crystal	space group	system	method	remark	specific surface energy [J m-2]
PdCo₄	R-3m, #166	(10-11) slab, film thickness 4.4 Å	SevenNet-l3i5 (machine-learned potential)	-	2.06
Bi₈AuNi₃	R-3, #148	(0001) slab, film thickness 11.2 Å	SG4	doubtful: it includes the strain energy of another functional's geometry	0.90